{"compound": "amorphous InGaZnO4 of low density (5.24 g/cm³)", "system": "O atom (bonded to 1 Ga and 2 Zn at 1.82 to 1.97 Å), defect-free, quenched sample 7", "method": "LAK on r²SCAN geometries", "remark": "such values missed their lab check; a learned potential made the glass", "C_Q(¹⁷O) [MHz]": 4.40}